First-principles data

When Tm6AuSiN2 [Fm-3m] is calculated with DFT-r2SCAN (remark: 4f levels left out), the computed band gap is 0.00 eV.
We ran DFT-r2SCAN on FeVMoO7 [R3] and found that its computed band gap is 1.97 eV.
We ran DFT-r2SCAN on Ba2FeReO6 [P-6m2] and found that its computed band gap is 0.00 eV.
When TaI3Cl2 [P-1] is calculated with DFT-HSE06, the computed band gap is 2.03 eV.
When Li2ZrN2 [P-3m1] is calculated with DFT-HSE06, the computed band gap is 2.82 eV.
We ran DD-RSH-CAM with spin-orbit coupling on Tl2SCl6 [Fm-3m] and found that its computed band gap is 3.33 eV.
We ran DFT-PBE on CaHfSiO5 [P-1] and found that its computed band gap is 4.93 eV.
When UIrCP [P4/nmm] is calculated with DFT-r2SCAN, the computed band gap is 0.00 eV.